compound & symmetry & functional & ΔE$_{f}$ [eV/atom] \\
\hline
Fe$_{3}$Ta$_{2}$Ti & P4/mmm, #123 & r²SCAN & -0.10 \\
Au$_{3}$Pd$_{12}$Ge & P4/mmm, #123 & r²SCAN & -0.13 \\
Ba5RhAu2O & Cmc21 & r²SCAN & -1.00 \\
YSe$_{3}$O$_{9}$ & Cc, #9 & r²SCAN & -1.24 \\
TiRb$_{2}$HF$_{7}$ & P2$_{1}$/m, #11 & r²SCAN & -3.20 \\
FeNaPO$_{4}$ & Pnma, #62 & r2SCAN+U & -2.27 \\
CsCuScCl5 & C2/c & r2SCAN+rVV10 & -1.99 \\
Rh$_{2}$Ni$_{6}$V & C2/m, #12 & r²SCAN & -0.12 \\
FeCoAl12 & Amm2 & r²SCAN & -0.15 \\
AgI$_{4}$ & P1, #1 & r2SCAN+rVV10 & -0.09 \\
KCe(CO3)2 & C2/c & r2SCAN+U & -2.39 \\
VBaTlSe$_{4}$ & P2$_{1}$/m, #11 & r2SCAN+rVV10 & -1.19 \\
Pd$_{6}$NiCr$_{2}$ & Fmmm, #69 & r²SCAN & -0.11 \\
CuPt$_{3}$Fe & C2/c, #15 & r²SCAN & -0.23 \\
NiY$_{2}$As & Amm2, #38 & r²SCAN & -1.00 \\
CuPdSrSb$_{2}$ & I$\bar{4}$m2, #119 & r²SCAN & -0.64 \\
TbRu2CP & Cmcm & r²SCAN & -0.80 \\
Cu2NiSnS4 & C2 & r²SCAN & -0.44 \\
C$_{8}$H$_{9}$NO$_{5}$S & P$\bar{1}$, #2 & r2SCAN+rVV10 & -0.49 \\
Ga$_{5}$CuZr & P4/mmm, #123 & r²SCAN & -0.26 \\
PtFe$_{4}$V & F$\bar{4}$3m, #216 & r²SCAN & -0.16 \\
AlRb$_{2}$F$_{5}$ & P4/mmm, #123 & r²SCAN & -3.52 \\
Sn$_{4}$ZnIr$_{3}$Sr$_{2}$ & P$\bar{4}$m2, #115 & r²SCAN & -0.46 \\
Ba6Sb2N & Cmce & r2SCAN+rVV10 & -0.97 \\